Simulation summary

We ran r²SCAN on interstitial N at the Σ5 (310)[001] symmetric tilt grain boundary in CsCl-type RuAl (most stable interstitial site, one solute atom per 0.84 nm²) (remark: not checked against measurements) and found that its ΔE for moving the solute from an interstitial site in bulk RuAl to the segregation site (negative = downhill) is -0.66 eV.